- Ti2HfCN2 (space group Imm2): HSE03 density of states within about 0.2 eV of the Fermi level 0.299 states/eV per atom
- ScAgCd2 (space group Fm-3m): DFT-HSE06 density of states within about 0.2 eV of the Fermi level 0.381 states/eV per atom, mean Fermi velocity 6.704 10⁵ m/s, shear modulus (Hill average) 25.97 GPa, Young's modulus (Hill average) 69.71 GPa, elastic constant C11 82.35 GPa, elastic constant C12 69.12 GPa
- CuAl7 (space group P-1), on the lattice of AgAl7: TM density of states within about 0.2 eV of the Fermi level 0.364 states/eV per atom
- Ni3InN (space group Pm-3m): AM05+U density of states within about 0.2 eV of the Fermi level 0.393 states/eV per atom
- Ge3Si2C (space group I-4m2), +0.5% biaxial strain in the (001) plane: GFN1-xTB (tight binding) density of states within about 0.2 eV of the Fermi level 0.050 states/eV per atom, energy relative to the unstrained cell 0.414 meV/atom, mean in-plane stress, positive in tension 0.691 GPa
- CaMnRhP2 (space group I-4m2), +1% uniaxial strain along [100], other dimensions held: DFT (LDA) density of states within about 0.2 eV of the Fermi level 0.426 states/eV per atom, energy relative to the unstrained cell 1.307 meV/atom, uniaxial stress, positive in tension 2.921 GPa
- Pt3Ag (space group I4/mmm): DFT-r2SCAN density of states within about 0.2 eV of the Fermi level 1.241 states/eV per atom, mean Fermi velocity 2.882 10⁵ m/s, Drude plasma energy (mean over directions) 5.211 eV, Drude plasma energy (in the basal plane) 5.426 eV, resistivity times mean free path, ρλ (mean over directions) 7.681 10⁻¹⁶ Ω m², resistivity times mean free path, ρλ (in the basal plane) 7.112 10⁻¹⁶ Ω m²
- L12 FePd3: r2SCAN+SOC density of states within about 0.2 eV of the Fermi level 0.601 states/eV per atom, largest spin moment on one atom 3.503 μB, largest orbital moment on one atom, in size 0.061 μB; vs experimental value: ordered moment 2.86 μB (for Fe, ordered alloy, neutron diffraction)
- TaVSn (space group Imma): WC density of states within about 0.2 eV of the Fermi level 0.794 states/eV per atom
- VTe2 (space group P-3m1), +1.2% shear strain between [1-100] and [0001]: r2SCAN+D3(BJ) (remark: doubtful: the cells may be in different spin or electronic states, so their differences needn't come from the stated change) density of states within about 0.2 eV of the Fermi level 0.664 states/eV per atom, mean Fermi velocity 2.581 10⁵ m/s, spin polarisation near the Fermi level 70.03 %, largest spin moment on one atom 1.640 μB, energy relative to the unstrained cell -0.855 meV/atom, shear stress 0.106 GPa
- CaZrIr2Al (space group I-4m2): DFT-r2SCAN density of states within about 0.2 eV of the Fermi level 0.476 states/eV per atom, Drude plasma energy (mean over directions) 3.432 eV, Drude plasma energy (in the basal plane) 3.297 eV, Drude plasma energy (along c) 3.686 eV, resistivity times mean free path, ρλ (mean over directions) 19.14 10⁻¹⁶ Ω m², resistivity times mean free path, ρλ (in the basal plane) 21.76 10⁻¹⁶ Ω m²
- PtPdSe4 (space group C2/m), +1.5% biaxial strain in the (100) plane, other dimensions held: mTASK density of states within about 0.2 eV of the Fermi level 0.264 states/eV per atom
- Cr3Si-type Nb3Si, +0.5% uniaxial strain along [110]: DFT-r2SCAN density of states within about 0.2 eV of the Fermi level 1.294 states/eV per atom, energy relative to the unstrained cell 0.256 meV/atom, uniaxial stress, positive in tension 0.984 GPa
- MgTiRuIr (space group F-43m): DFT-r2SCAN density of states within about 0.2 eV of the Fermi level 0.650 states/eV per atom, mean Fermi velocity 4.732 10⁵ m/s, shear modulus (Hill average) 92.16 GPa, Young's modulus (Hill average) 239.6 GPa, elastic constant C11 323.6 GPa, elastic constant C12 137.7 GPa
- CaAuAgIn (space group F-43m): r2SCAN+SOC density of states within about 0.2 eV of the Fermi level 0.388 states/eV per atom, mean Fermi velocity 8.687 10⁵ m/s
- Y2AgAuTe (space group P-6m2), at 1.5 GPa: WC density of states within about 0.2 eV of the Fermi level 0.995 states/eV per atom
- TiRu4Zn2Ge (space group P4/mmm): DFT-PBEsol density of states within about 0.2 eV of the Fermi level 0.921 states/eV per atom, shear modulus (Hill average) 100.2 GPa, Young's modulus (Hill average) 262.3 GPa, elastic constant C11 378.8 GPa, elastic constant C12 127.2 GPa, elastic constant C13 181.9 GPa
- HfZrTa4 (space group F-43m): DFT-PBEsol density of states within about 0.2 eV of the Fermi level 2.040 states/eV per atom, Drude plasma energy (mean over directions) 4.130 eV, resistivity times mean free path, ρλ (mean over directions) 7.257 10⁻¹⁶ Ω m²
- ZrHf2Ru3 (space group P4/mmm): HSE12s density of states within about 0.2 eV of the Fermi level 0.172 states/eV per atom
- CaZrIr (space group P4/nmm): rev-vdW-DF2 density of states within about 0.2 eV of the Fermi level 1.088 states/eV per atom
- Cr7Ge (space group Pm-3): DFT-PBEsol density of states within about 0.2 eV of the Fermi level 0.906 states/eV per atom, shear modulus (Hill average) 117.3 GPa, Young's modulus (Hill average) 306.0 GPa, elastic constant C11 486.1 GPa, elastic constant C12 148.4 GPa, elastic constant C44 91.53 GPa
- SrIrZn (space group P-6m2): DFT-HSE06 density of states within about 0.2 eV of the Fermi level 0.295 states/eV per atom, mean Fermi velocity 8.084 10⁵ m/s, shear modulus (Hill average) 27.84 GPa, Young's modulus (Hill average) 73.53 GPa, elastic constant C11 136.4 GPa, elastic constant C12 85.12 GPa
- Sc2GaAl (space group Fm-3m): DFT-r2SCAN density of states within about 0.2 eV of the Fermi level 0.412 states/eV per atom
- La3Ga (space group I4/mmm): AM05 density of states within about 0.2 eV of the Fermi level 1.220 states/eV per atom, mean Fermi velocity 3.960 10⁵ m/s